Task: estimate the HSE06 result for a Co_Mn center (site 2 of 2) in alpha-MnMoO₄ (site fraction 1/4) (remark: not the ground state).
Answer: computed widest gap near the Fermi level 2.882 eV, computed gap between filled and empty levels 2.882 eV, net spin moment of the cell 18 μB and largest spin moment on one atom 4.547 μB